{"formula": "intermetallic Sc4PtAl3", "sg": "P4/mmm", "xc": "r²SCAN", "real relative permittivity (n² − k²) at 633 nm": -4.1, "imaginary dielectric function ε2(633 nm)": 27}
{"formula": "intermetallic Y4AgZn", "sg": "P4/mmm", "xc": "r²SCAN", "formation enthalpy [eV per atom]": -0.21}
{"formula": "C15H11NO2S", "sg": "P-1", "xc": "r2SCAN+rVV10", "CBM effective mass [m_0]": 9.20}
{"formula": "MgIr2Ge", "sg": "Fm-3m", "xc": "r²SCAN", "partial DOS of Ir 5d states at EF per eV and Ir atom": 0.32, "partial DOS of Ge 4s states at EF per eV and Ge atom": 0.17, "partial DOS of Ge 4p states at EF per eV and Ge atom": 0.090}
{"formula": "RuSe2Br6", "sg": "C2/m", "xc": "r2SCAN+rVV10 shifted to the HSE06 gap", "principal refractive index at 589 nm (axis inclined 6° to c)": 2.44, "n (E ∥ b, λ = 589 nm)": 2.85, "n(589 nm) nearly ⊥ bc": 3.13}
{"formula": "RhUS3", "sg": "Pnma", "xc": "HSE", "theoretical Eg^dir [eV]": 0.32}
{"formula": "Mg2CoRhSb2 (magnesium cobalt rhodium antimonide)", "sg": "Ibam", "xc": "r²SCAN", "elastic stiffness C11 [GPa]": 142, "elastic stiffness C12 [GPa]": 51.2, "elastic stiffness C13 [GPa]": 49.4, "elastic stiffness C22 [GPa]": 162, "elastic stiffness C23 [GPa]": 50.7, "elastic stiffness C33 [GPa]": 156}
{"formula": "NiFeTa4O12 (nickel iron tantalum oxide)", "sg": "Cmmm", "xc": "r2SCAN+U", "shortest Ta–O bond length [Å]": 1.97, "shortest Fe–O bond length [Å]": 2.08, "shortest Ni–O bond length [Å]": 2.09}
{"formula": "Al2B12H12", "sg": "Fm-3", "xc": "HSE", "theoretical band gap Eg [eV]": 4.12}
{"formula": "Bi4NbO8Br", "sg": "Pbcn", "xc": "r2SCAN + SOC", "r2SCAN+SOC band gap [eV]": 1.98}
{"formula": "Cs3Ag2CuF9 (cesium silver copper fluoride)", "sg": "P-3m1", "xc": "r²SCAN", "average volume per atom [Å³ per atom]": 16.5}
{"formula": "intermetallic Zr2PtCu", "sg": "P21/m", "xc": "r²SCAN", "theoretical Eg (with SOC) [eV]": 0.00}
{"formula": "Ba5Sb2OSe", "sg": "P4/mmm", "xc": "r2SCAN+rVV10 shifted to the HSE06 gap", "n(E ⊥ c) at 589 nm": 3.20, "c-axis refractive index at 589 nm": 3.43}
{"formula": "Zr4CON2", "sg": "P2/m", "xc": "r²SCAN", "shortest Zr–N bond length [Å]": 2.24, "shortest Zr–C bond length [Å]": 2.29, "shortest Zr–O bond length [Å]": 2.36}
{"formula": "Rb2LiNd(BO3)2", "sg": "Pbcm", "xc": "r2SCAN shifted to the HSE06 gap", "long-wavelength limit of the optical refractive index n∞": 1.66, "ε∞": 2.76, "RI at 589 nm": 1.68, "double refraction at long wavelengths": 0.021, "birefringence (λ = 589 nm)": 0.022, "reciprocal dispersive power": 58}
{"formula": "Rb2GdIrO6", "sg": "Fm-3m", "xc": "r²SCAN", "Fermi-level density of states [per eV per atom]": 0.53}
{"formula": "ordered Zr2In0.5Al0.5", "sg": "C2/m", "xc": "r²SCAN", "formation enthalpy [eV per atom]": -0.31}
{"formula": "KRhO2 (potassium rhodium oxide)", "sg": "P63/mmc", "xc": "r²SCAN", "n-type DOS effective mass [m_0]": 4.8, "CB effective density of states at 300 K [cm⁻³]": 2.7e+20, "spacing of the two lowest CBs [eV]": 0.07, "hole effective mass [m_0]": 5.4, "m*_DOS,h [m_0]": 11, "VB effective density of states at 300 K [cm⁻³]": 9.4e+20}
{"formula": "Y2Pd3CuGe4", "sg": "P-4m2", "xc": "r²SCAN", "bandwidth of hyperbolic dispersion [eV]": 0.00, "average interband ε₂ between 800 and 2500 nm": 29}
{"formula": "SrPd3CuB", "sg": "P6/mmm", "xc": "r²SCAN", "bulk resistivity times mean free path along the axis where the product is largest [×10⁻¹⁶ Ω m²]": 45.8}
{"formula": "BaAl2Ge2O8 feldspar", "xc": "r²SCAN", "G [GPa]": 31.2, "E-modulus [GPa]": 82.9, "transverse contraction ratio": 0.33, "ρ [g/cm^3]": 3.89, "bulk modulus of elasticity [GPa]": 79.2, "AU": 0.81}
{"formula": "L10 CrPt", "xc": "r²SCAN", "magnetic moment [μ_B/atom]": 0.00}
{"formula": "RbUTiO5 (rubidium uranium titanium oxide)", "sg": "C2/c", "xc": "r2SCAN+U", "mn* at 6° to the bc-plane normal [m_0]": 4.5, "me* along b [m_0]": 4.5, "electron mass 6° off the c-axis [m_0]": 7.1}
{"formula": "Rb2CaGeBr6", "sg": "Fm-3m", "xc": "r2SCAN+rVV10", "shortest Ge–Br bond length [Å]": 2.75, "shortest Ca–Br bond length [Å]": 2.82, "shortest Rb–Br bond length [Å]": 3.93}
{"formula": "TlBiZn2Cl8 (thallium bismuth zinc chloride)", "sg": "R-3", "xc": "r2SCAN+rVV10", "EFG Vzz (Tl) [×10²¹ V/m²]": 2.87, "EFG asymmetry parameter η at the Tl site": 0.00, "EFG Vzz (Bi) [×10²¹ V/m²]": -1.30, "EFG asymmetry parameter η at the Bi site": 0.00, "absolute value of eQV_zz/h at the bismuth nucleus [MHz]": 13.3, "highest ν_NQR(Bi) [MHz]": 2.22}
{"formula": "Ba2Ca2Ni3C5 (barium calcium nickel carbide)", "sg": "C2/m", "xc": "r²SCAN", "EFG Vzz (Ba) [×10²¹ V/m²]": -11.9, "EFG asymmetry parameter η at the Ba site": 0.15, "absolute value of eQV_zz/h at the barium nucleus [MHz]": 67.8, "highest ν_NQR(Ba) [MHz]": 34.0, "EFG Vzz (Ca) [×10²¹ V/m²]": -3.89, "EFG asymmetry parameter η at the Ca site": 0.73}
{"formula": "K2OsBr2Cl4", "sg": "C2/m", "xc": "r2SCAN+rVV10 shifted to the HSE06 gap", "long-wavelength limit of the optical refractive index n∞": 2.02, "ε∞": 4.09, "RI at 589 nm": 2.11, "double refraction at long wavelengths": 0.100, "birefringence (λ = 589 nm)": 0.451, "absorption threshold for vertical transitions at α = 1 μm⁻¹ [eV]": 1.52}
{"formula": "TlMo3Se3 (thallium molybdenum selenide)", "sg": "P63/m", "xc": "r²SCAN", "G [GPa]": 20.5, "E-modulus [GPa]": 52.7, "transverse contraction ratio": 0.28, "ρ [g/cm^3]": 7.45, "bulk modulus of elasticity [GPa]": 31.7, "AU": 4.6}
{"formula": "intermetallic LaAgZn2", "sg": "Fm-3m", "xc": "r²SCAN", "average net Bader charge per La atom [e]": 1.27, "average net Bader charge per Ag atom [e]": -0.58, "average net Bader charge per Zn atom [e]": -0.35}
{"formula": "InGaAl2S6", "sg": "C2/c", "xc": "r²SCAN", "shortest Al–S bond length [Å]": 2.21, "shortest Ga–S bond length [Å]": 2.29, "shortest In–S bond length [Å]": 2.48}
{"formula": "Ti3NbO8 (titanium niobium oxide)", "sg": "P2/m", "xc": "r2SCAN+U", "electron occupation of the 3d subshell per titanium atom": 1.9, "centroid of the occupied Ti 3d PDOS (EF = 0) [eV]": -6.00, "electron occupation of the 4d subshell per niobium atom": 2.7, "centroid of the occupied Nb 4d PDOS (EF = 0) [eV]": -6.00, "electron occupation of the 2p subshell per oxygen atom": 4.9, "centroid of the occupied O 2p PDOS (EF = 0) [eV]": -5.44}
{"formula": "Ca4Rh3H12 (calcium rhodium hydride)", "sg": "Im-3m", "xc": "r²SCAN", "real relative permittivity (n² − k²) at 633 nm": -2.9, "imaginary dielectric function ε2(633 nm)": 0.91}